DFT results

the gas-phase oxygen transfer Pt(CH3)2(CO)2 + N2O → PtO(CH3)2(CO)2 + N2 by PW6B95-D3(BJ)//ωB97X-D3(BJ) (remark: the same calculation in ωB97M-V missed its lab check on transition metals' reaction enthalpies; a species has a lower, rearranged form) => enthalpy change from reactants to products at 298 K 74.4 kJ/mol
gas-phase abstraction reaction of Cl atoms with Si(OCH3)4 to give Si(OCH2)(OCH3)3 and HCl by PBE0-D3(BJ)//ωB97X-D3(BJ) => enthalpy change from reactants to products at 298 K -32.5 kJ/mol
ligand redistribution InHF2(g) + BH3(g) → InH2F(g) + BH2F(g) by PW6B95-D3(BJ)//ωB97X-D3(BJ) (remark: not checked against measurements) => enthalpy change from reactants to products at 298 K -98.6 kJ/mol
insertion channel of the gas-phase SiHCl + MoO2Cl2 reaction leading to MoO2(SiHCl2)Cl by PBE0-D3(BJ)//ωB97X-D3(BJ) (remark: the same calculation in ωB97M-V missed its lab check on transition metals' reaction enthalpies; a species has a lower, rearranged form) => enthalpy change from reactants to products at 298 K -179.9 kJ/mol
reaction of Zr(N(CH3)2)4 with AlH3 in the gas phase to give ZrH(N(CH3)2)3 and AlH2(N(CH3)2) by ωB97M-V//ωB97X-D3(BJ) (remark: not checked against measurements) => enthalpy change from reactants to products at 298 K -7.8 kJ/mol, Gibbs free energy of reaction at 100 °C and 1 bar -11.3 kJ/mol, Gibbs free energy of reaction at 200 °C and 1 bar -13.8 kJ/mol, Gibbs free energy of reaction at 300 °C and 1 bar -16.6 kJ/mol, Gibbs free energy of reaction at 400 °C and 1 bar -19.6 kJ/mol
the gas-phase abstraction Al(CH3CH(CH3)O)(CH3)2 + Cl → Al(CH3CH(CH3)O)(CH2)(CH3) + HCl by PBE0-D3(BJ)//ωB97X-D3(BJ) => enthalpy change from reactants to products at 298 K -20.2 kJ/mol
the gas-phase reaction MoO2(acac)2 + C6H5OH → MoO(OC6H5)(acac)2(OH), second reactant: a molecular model of a phenolic hydroxyl; surface modeled: an oxidised carbon mask, or a resist; acac: acetylacetonate by PW6B95-D3(BJ)//ωB97X-D3(BJ) (ωB97X-V for some structures) (remark: not checked against measurements) => enthalpy change from reactants to products at 298 K 19.4 kJ/mol
gas-phase addition W((CH3)3CN)2(N(CH3)2)2 + HCl → W((CH3)3CNH)((CH3)3CN)(N(CH3)2)2Cl by r2SCAN-D4//ωB97X-D3(BJ) (remark: not checked against measurements) => enthalpy change from reactants to products at 298 K -99.8 kJ/mol
ligand redistribution RhF6(g) + In(CH3)3(g) → Rh(CH3)F5(g) + In(CH3)2F(g) by PBE0-D3(BJ)//ωB97X-D3(BJ) (remark: not checked against measurements; a species has a lower, rearranged form; a species is a high-lying quartet, not what would really form) => enthalpy change from reactants to products at 298 K -182.4 kJ/mol
gas-phase protolysis TiCpCl3 + HBr → TiCpBrCl2 + HCl by PBE0-D3(BJ)//ωB97X-D3(BJ) (remark: the same calculation in ωB97M-V missed its lab check on transition metals' reaction enthalpies) => enthalpy change from reactants to products at 298 K -3.2 kJ/mol
gas-phase conversion of SiF3CH3 to SiF4 via protonolysis by HF with release of CH4 by r2SCAN-D4//ωB97X-D3(BJ) => enthalpy change from reactants to products at 298 K -132.4 kJ/mol
gas-phase abstraction Ir(cod)Cp + OH → Ir(cyclo[CH2CH2CHCHCH2CHCHCH])Cp + H2O, cod: 1,5-cyclooctadiene by r2SCAN-D4//ωB97X-D3(BJ) (remark: the same calculation in ωB97M-V missed its lab check on transition metals' reaction enthalpies) => enthalpy change from reactants to products at 298 K -117.9 kJ/mol
gas-phase conversion of Nb(CH3)3Cl2 to Nb(CH3O)(CH3)3Cl via protonolysis by CH3OH with release of HCl by PW6B95-D3(BJ)//ωB97X-D3(BJ) (remark: the same calculation in ωB97M-V missed its lab check on transition metals' reaction enthalpies) => enthalpy change from reactants to products at 298 K -10.9 kJ/mol
the gas-phase protolysis WO(OH)F3 + H2O → WO(OH)2F2 + HF by r2SCAN-D4//ωB97X-D3(BJ) (remark: the same calculation in ωB97M-V missed its lab check on transition metals' reaction enthalpies) => enthalpy change from reactants to products at 298 K 28.8 kJ/mol
ligand redistribution Pt(CH3)F5(g) + Al(CH3)3(g) → Pt(CH3)2F4(g) + Al(CH3)2F(g) by PW6B95-D3(BJ)//ωB97X-D3(BJ) (remark: not checked against measurements; a species has a lower, rearranged form; strong spin-orbit coupling is left out; a species is a high-lying triplet, not what would really form) => enthalpy change from reactants to products at 298 K -398.7 kJ/mol
ligand redistribution WHBr4(g) + BH3(g) → WH2Br3(g) + BH2Br(g) by ωB97M-V//ωB97X-D3(BJ) (remark: not checked against measurements; strong spin-orbit coupling is left out) => enthalpy change from reactants to products at 298 K -13.2 kJ/mol, Gibbs free energy of reaction at 100 °C and 1 bar -25.5 kJ/mol, Gibbs free energy of reaction at 200 °C and 1 bar -29.2 kJ/mol, Gibbs free energy of reaction at 300 °C and 1 bar -33.1 kJ/mol, Gibbs free energy of reaction at 400 °C and 1 bar -37.0 kJ/mol